r2SCAN+D4 gives GaSCl (space group Pnnm) a magnetic moment per atom of 0.00 Bohr magnetons per atom.
r²SCAN gives Br1 H4 Li3 N2 (space group Immm, orthorhombic) a magnetic moment per atom of 0.00 Bohr magnetons per atom.
r²SCAN predicts that As4 Nd2 Ni3 (space group C222, orthorhombic) (remark: 4f moments left out) has a magnetic moment per atom of 0.00 Bohr magnetons per atom.
r²SCAN predicts that Ca2 O7 P2 (space group C2/m, monoclinic) has a magnetic moment per atom of 0.00 Bohr magnetons per atom.
r2SCAN+rVV10 predicts that Hf1 Te4 Tl4 (space group R-3, rhombohedral) has a magnetic moment per atom of 0.00 Bohr magnetons per atom.
GGA-PBE predicts that Pa1 Pt4 Th2 (space group I-42d, tetragonal) has a magnetic moment per atom of 0.00 Bohr magnetons per atom.
r²SCAN predicts that H1 N2 Ti3 (space group Immm, orthorhombic) has a magnetic moment per atom of 0.00 Bohr magnetons per atom.
r²SCAN predicts that H3 Ti1 V1 (space group P4/nmm, tetragonal) has a magnetic moment per atom of 0.00 Bohr magnetons per atom.